According to DFT (r2SCAN), O at the coincidence interface of Rh(111) with N-terminated wurtzite AlN(000-1) (most stable site, one solute atom per 0.75 nm², matched at 4:3 surface cells, rotated by 30°, AlN strained by -0.1% and -0.1%) (remark: an idealized interface, with no sites tried inside the AlN) has a d$_{min}$(O-Rh) at the O solute of 1.96 Å, a Bader charge of the O solute of -0.81 e and a Voronoi cell volume of the O solute of 12.6 Å³.